Computed values

## Cu3Au-type Pt₃Sn
PBEsol results
DOS near EF (about ±0.2 eV): 0.294 states/eV per atom
mean Fermi velocity ⟨vF⟩: 3.123 10⁵ m/s
isotropic shear modulus μ (Hill approximation): 70.29 GPa
VRH-averaged elastic modulus E: 191.6 GPa
elastic stiffness coefficient c11: 309.4 GPa
elastic stiffness coefficient c12: 195.0 GPa

## HfMgO₆SnZn [R3]
GW (G0W0@PBE) results
calculated electronic band gap: 4.90 eV